PET-OMAD-S (machine-learned potential) predicts that TaNb2W3Al2 (C2) has a transverse speed of sound in a polycrystal of 2.652 km/s and an elastic Debye temperature of 349.8 K.
PET-OMat-S (machine-learned potential) gives cubic Nb8Ta3AlMo4 (No. 221) a transverse speed of sound in a polycrystal of 1.886 km/s and an elastic Debye temperature of 245.2 K.